monoclinic magnesium bichromate (P2₁, monoclinic)
functional: r2SCAN shifted to the HSE06 gap
n∞: 2.04
clamped-ion dielectric permittivity ε(∞): 4.18
refractive index at 589 nm: 2.14
zero-frequency electronic birefringence Δn(0): 0.051
birefringence at 589 nm: 0.046
Abbe's number: 14

monoclinic V₄O₅F₇ (P2₁, monoclinic)
functional: r2SCAN+U shifted to the HSE06 gap
n∞: 2.00
clamped-ion dielectric permittivity ε(∞): 3.99
refractive index at 589 nm: 2.11
zero-frequency electronic birefringence Δn(0): 0.291
birefringence at 589 nm: 0.324
Abbe's number: 8.8

monoclinic LaAgP₄O₁₂ (P2₁/c, monoclinic)
functional: r2SCAN shifted to the HSE06 gap
n∞: 1.64
clamped-ion dielectric permittivity ε(∞): 2.69
refractive index at 589 nm: 1.65
zero-frequency electronic birefringence Δn(0): 0.035
birefringence at 589 nm: 0.037
Abbe's number: 72

orthorhombic Mg₄(CN₂)N₂ (Pnma, orthorhombic)
functional: r2SCAN shifted to the HSE06 gap
n∞: 2.06
clamped-ion dielectric permittivity ε(∞): 4.24
refractive index at 589 nm: 2.13
zero-frequency electronic birefringence Δn(0): 0.245
birefringence at 589 nm: 0.258
Abbe's number: 21

rhombohedral NaScTe₂ (R3̄m, rhombohedral)
functional: r2SCAN+rVV10 shifted to the HSE06 gap
n∞: 2.76
clamped-ion dielectric permittivity ε(∞): 7.61
refractive index at 589 nm: 3.44
zero-frequency electronic birefringence Δn(0): 0.279
birefringence at 589 nm: 0.841
photon energy hν at the 1 per micron onset of direct absorption: 2.15 eV

triclinic V₄O₇F₅ (P1, triclinic)
functional: r2SCAN+U shifted to the HSE06 gap
n∞: 2.14
clamped-ion dielectric permittivity ε(∞): 4.60
refractive index at 589 nm: 2.31
zero-frequency electronic birefringence Δn(0): 0.195
birefringence at 589 nm: 0.290
photon energy hν at the 1 per micron onset of direct absorption: 2.49 eV

rhombohedral Sn₂SeI₂ (R3̄m, rhombohedral)
functional: r2SCAN+rVV10 shifted to the HSE06 gap
n∞: 3.35
clamped-ion dielectric permittivity ε(∞): 11.2
refractive index at 589 nm: 4.43
zero-frequency electronic birefringence Δn(0): 0.159
birefringence at 589 nm: 0.583
photon energy hν at the 1 per micron onset of direct absorption: 1.65 eV

C14H15N3OS (P21)
functional: r2SCAN+rVV10 shifted to the HSE06 gap
n∞: 1.82
clamped-ion dielectric permittivity ε(∞): 3.30
refractive index at 589 nm: 1.87
zero-frequency electronic birefringence Δn(0): 0.305
birefringence at 589 nm: 0.355
Abbe's number: 20

cubic Cs₂PCl₆ (Fm3̄m, cubic)
functional: r2SCAN+rVV10 shifted to the HSE06 gap
n∞: 2.19
clamped-ion dielectric permittivity ε(∞): 4.79
refractive index at 589 nm: 1.82
photon energy hν at the 1 per micron onset of direct absorption: 1.07 eV
theoretical absorption onset relative to the band gap: 0.42 eV
photon energy hν at the 10 per micron onset of direct absorption: 1.07 eV

tetragonal Cs₂ReO₂Cl₄ (I4/mmm, tetragonal)
functional: r2SCAN+rVV10 shifted to the HSE06 gap
n∞: 1.90
clamped-ion dielectric permittivity ε(∞): 3.60
refractive index at 589 nm: 2.00
zero-frequency electronic birefringence Δn(0): 0.098
birefringence at 589 nm: 0.037
photon energy hν at the 1 per micron onset of direct absorption: 2.54 eV

triclinic C₁₄H₈AgN₃O₃ (P1̄, triclinic)
functional: r2SCAN+rVV10 shifted to the HSE06 gap
n∞: 2.00
clamped-ion dielectric permittivity ε(∞): 3.98
refractive index at 589 nm: 2.14
zero-frequency electronic birefringence Δn(0): 0.548
birefringence at 589 nm: 0.706
Abbe's number: 7.8

orthorhombic Sr₂AgF₈ (Immm, orthorhombic)
functional: r2SCAN shifted to the HSE06 gap
n∞: 1.86
clamped-ion dielectric permittivity ε(∞): 3.45
refractive index at 589 nm: 1.99
zero-frequency electronic birefringence Δn(0): 0.429
birefringence at 589 nm: 0.509
Abbe's number: 6.6